Simulation summary

With r2SCAN, initial state alone, we obtain for SrAl4O7 (C2/c) (element: O) a mean initial-state estimate of the O 1s binding energy of 526.34 eV and a range of the initial-state estimates of O 1s over the sites of 0.99 eV.